| Crystal | Space group | System | Theory | Result |
|---|---|---|---|---|
| V2Be3Zn | P63/mmc | - | r2SCAN | ΔE_f -0.18 eV/atom |
| Ba₃KO₁₆SbSn₅ | P2₁/m | - | r2SCAN | magnetic moment 0.00 Bohr magnetons per atom |
| KNaTlBi | F-43m | - | r2SCAN+rVV10 | volume 31.3 Å^3/atom |
| silicon arsenide | P2₁/m | - | r2SCAN | magnetic moment 0.00 Bohr magnetons per atom |
| BeMg₂N₂ | R3̄m | temperature: 300, grain: 20 | Boltzmann equation in PET-MAD, on a structure that the potential relaxed and DFT didn't | direction-averaged lattice thermal conductivity at 300 K from the phonon BTE with a machine-learning interatomic potential 43.12 W/(m K); lattice thermal conductivity (LTC) along the highest-LTC direction, MLFF-based BTE, 300 K 43.40 W/(m K); lowest directional lattice thermal conductivity at 300 K from the Boltzmann transport equation with a machine-learning interatomic potential 42.98 W/(m K); lattice thermal conductivity anisotropy ratio κ_max/κ_min at 300 K (BTE, machine-learned potential) 1.01; average isotopically pure lattice thermal conductivity at 300 K (BTE, machine-learning potential) 45.67 W/(m K); average phonon linewidth as a percentage of frequency at 300 K from a BTE calculation with a machine learning potential (MLP) 0.57 % |
| CaCuNbO₆Ti | R3 | - | HSE06 | ΔE_f -2.60 eV/atom |
| CaPb4Se5 | I4/m | temperature: 600, bands: hse06, carriers: holes, doping: 19 | strained cells' stresses (r2SCAN+rVV10) | AMSET input longitudinal modulus 94 GPa |
| Ag₃Pd₂Zn | P4/mmm | - | r2SCAN | magnetic moment 0.00 Bohr magnetons per atom |
| Ti7NbN8 | Fm-3m | - | phonons alone in r2SCAN, at 300 K | r2SCAN electron mean free path at 300 K 2.6 nm |
| InK₁₁O₁₆P₄ | P1 | - | r2SCAN+rVV10 | density 2.95 g/cm3; energy above the convex hull of competing phases 20 meV per atom; atomisation energy per atom 4.63 eV/atom |
| B₂LuO₆V | R3̄ | temperature: 300 | Boltzmann equation in the hybrid HSE06 | avg. phonon linewidth/frequency (300 K, BTE, HSE06) 1.27 %; coherence fraction κ_C/κ_L at 300 K (HSE06, BTE) 2.70 % |
| SrPtH4 | Immm | - | r2SCAN+rVV10 | density 6.58 g/cm3; energy above the convex hull of competing phases 12 meV per atom; atomisation energy per atom 3.51 eV/atom |
| Ru₃Sc₂V | P6₃/mmc | - | r2SCAN | G-modulus 33 GPa; tensile modulus 93 GPa |
| Cl₆HfSn | R3̄ | - | r2SCAN+rVV10 | ΔE_f -1.80 eV/atom |
| ScBe2B | Cmcm | spin-orbit: if heavy | anisotropic Eliashberg theory in r2SCAN | T_c (anisotropic Eliashberg, r2SCAN, any SOC correction included) 2.4 K |
| BiO₆SrTi₂ | Fm3̄m | - | r2SCAN | absolute reflectance anisotropy between polarizations at 633 nm 0 points; CIELAB a* − b* 26 |
| F₂Ge₂O₃ | C2/c | - | r2SCAN | magnetic moment 0.00 Bohr magnetons per atom |
| Be₃Te₄Zn | P4̄3m | - | r2SCAN+rVV10 | density 5.26 g/cm3; energy above the convex hull of competing phases 17 meV per atom; atomisation energy per atom 3.38 eV/atom |
| BeSi3B21As3 | P1 | - | r2SCAN+rVV10 | magnetic moment 0.00 Bohr magnetons per atom |
| GaSe | I4/mcm | (110) surface | r2SCAN | surface energy per unit area 0.11 J/m2 |
| N₄Sc₅ | R3̄m | - | phonons alone in r2SCAN, at 300 K | r2SCAN electron mean free path at 300 K, including any spin-orbit correction 10.3 nm; electron-phonon resistivity ρ_e-ph at T = 300 K 36.97 μΩ·cm |
| Li2Cd3SiTe6 | P1 | - | r2SCAN | bulk modulus B_0 27 GPa |
| Al₂As₃Li₃O₁₂ | Ia3̄d | - | HSE06 | ΔE_f -2.02 eV/atom |
| GaRh₃S₆ | P2₁ | (101) facet | r2SCAN | surface energy per unit area 0.98 J/m2 |